{"compound": "WMoSe₄", "system": "two-dimensional structure, uniaxially strained by +2.4% along a shortest lattice vector", "method": "GFN1-xTB (tight binding)", "lowest optical phonon at the zone centre (negative if imaginary) [cm⁻¹]": 85.17}
{"compound": "trigonal AlAgCu₂", "space_group": "P3̄m1, #164", "method": "PET-OMat-S (machine-learned potential)", "lowest optical phonon at the zone centre (negative if imaginary) [cm⁻¹]": 67.55}
{"compound": "trigonal CdHgAsCl", "space_group": "P3m1, #156", "method": "MACE-MPA-0 (machine-learned potential)", "lowest optical phonon at the zone centre (negative if imaginary) [cm⁻¹]": -27.18}
{"compound": "hexagonal MnCo₃", "space_group": "P6̄m2, #187", "method": "MEAM (force field)", "lowest optical phonon at the zone centre (negative if imaginary) [cm⁻¹]": 96.11}
{"compound": "tetragonal Sc₂GaN₃", "space_group": "I4/mmm, #139", "method": "GGA-PBEsol", "lowest optical phonon at the zone centre (negative if imaginary) [cm⁻¹]": 55.41}
{"compound": "Mg₂PBr", "system": "two-dimensional structure", "method": "PET-OMAD-S (machine-learned potential)", "lowest optical phonon at the zone centre (negative if imaginary) [cm⁻¹]": 46.97}
{"compound": "wurtzite boron nitride", "system": "-0.8% (101̄0) biaxial strain", "observed": "unstrained BN (phase not stated): electronic permittivity 4.5", "method": "r2SCAN+D3(BJ)-ATM", "lowest optical phonon at the zone centre (negative if imaginary) [cm⁻¹]": 488.9, "mean electronic relative permittivity": 4.441}
{"compound": "rhombohedral MgZnTe₂", "space_group": "R3m, #160", "method": "GGA-PBEsol", "lowest optical phonon at the zone centre (negative if imaginary) [cm⁻¹]": 27.99, "mean electronic relative permittivity": 7.233, "long-wavelength refractive index (mean over directions)": 2.689}
{"compound": "cubic nickel disilicide", "space_group": "Fm3̄m, #225", "system": "-1.5% (001) biaxial strain", "method": "PET-MAD-S 1.6 (machine-learned potential)", "lowest optical phonon at the zone centre (negative if imaginary) [cm⁻¹]": 312.2}
{"compound": "hexagonal NaNbS₂", "space_group": "P6₃/mmc, #194", "method": "rVV10", "lowest optical phonon at the zone centre (negative if imaginary) [cm⁻¹]": 56.34}
{"compound": "tetragonal Ba₃ZrHf₂O₉", "space_group": "P4/mmm, #123", "method": "SevenNet-0 (machine-learned potential)", "lowest optical phonon at the zone centre (negative if imaginary) [cm⁻¹]": 63.82}
{"compound": "hexagonal MoAg", "space_group": "P6̄m2, #187", "method": "EAM (force field)", "lowest optical phonon at the zone centre (negative if imaginary) [cm⁻¹]": 77.89}